First-principles data

formula, symmetry, case, functional, remark, ΔE_sub [eV]
wolframite nickel tungstate, -, "Cl-on-O substitution (next to 1 Ni and 2 W), site fraction 1/16", r2SCAN+rVV10, not the ground state; doubtful: it includes the strain energy of another functional's geometry, 3.3
GaS, R-3m, "Cd substituting for Ga, 1 in 14", HSE06+D3(BJ), doubtful: it includes the strain energy of another functional's geometry, 1.6
tetragonal yttrium disilicide, -, "Ge-on-Si substitution, site fraction 1/20", r2SCAN meta-GGA, -, 0.1
trigonal MgCd5S6, P3m1, "Se-on-S substitution (site 2 of 6), site fraction 1/18", DFT (PBEsol), -, 0.2
monoclinic BeP2 (beryllium diphosphide), C2/c, "Au-on-P substitution (site 4 of 5), site fraction 1/32", DFT-LDA, doubtful: it includes the strain energy of another functional's geometry, 1.5
AgCu2, Fd-3m, "Au substituting for Ag, 1 in 8", DFT (PBEsol), -, -0.2
tetragonal Pt2CuAl, P4/mmm, "Ta-on-Al substitution, site fraction 1/8", MACE-MPA-0 (machine-learned potential), -, 0.8
orthorhombic Ga3Al2B3P8, P222, "Si-on-Ga substitution (site 2 of 2), site fraction 1/6", HSE06 hybrid DFT, doubtful, 1.4